We ran HSE06+D3(BJ) on monoclinic ordered SnS1.5Se0.5 (C2/m, no. 12) and found that its calculated band gap Eg is 1.47 eV.